{"compound": "beta-oxygen (O)", "method": "SCAN0", "total magnetic moment per atom [Bohr magnetons per atom]": 1.00}
{"compound": "GdAgOS", "space_group": "P4/nmm", "system": "in the GdAgOSe lattice", "method": "HSE06 hybrid DFT", "total magnetic moment per atom [Bohr magnetons per atom]": 1.75}